Simulation summary

gas-phase reaction WH5 → WH4 + H; CCSD(T)//PBE0-D3(BJ) (remark: not checked against measurements); bond-breaking enthalpy at 298 K 232.8 kJ/mol